Computed values

amorphous SiO₂ surface with an OH density of 4.1 nm⁻², reaction [C2H3O2]* + Ru(acac)2(CO)2 → [C2H3O2]Ru(acac)2(CO)* + CO (Ru(acac)2(CO)2 = bis(acetylacetonato)dicarbonylruthenium) at a full inhibitor layer of acetic acid (bound by AcOH + OH* → C2H3O2* + H2O; 3.4 per nm²), 1.45 nm² supercell, gas pressure 10 Pa / transition-state theory on optB88-vdW//r2SCAN+rVV10 (remark: not checked against measurements; an unconfirmed saddle; crowded by its periodic images; one patch of a glass that a learned potential made; the slab has a lower form; with estimated vibrations) / log10(k/s⁻¹) from the adsorbed state at 250 °C: -11.8